First-principles data

With DFT (r2SCAN), we obtain for a Ga atom (bonded to 4 O; to 5 O without the defect; 3.11 Å from the defect) at interstitial H (charge -1; as a hydroxyl; nearest metals Ga at 2.4 Å, In at 2.6 Å, Ga at 2.7 Å, Ga at 2.8 Å and Ga at 3.1 Å) in indium gallium oxide (amorphous, 1 In per 2 Ga) (remark: such values missed their lab check; a learned potential made the glass; metals trap two of the electrons, and in HSE06 such forms are almost never as stable as charge +1; includes a lasting rearrangement of the glass) a ⁷¹Ga quadrupole coupling C_Q (eQV_zz/h) of 15.5 MHz and a quadrupole asymmetry parameter η of 0.18.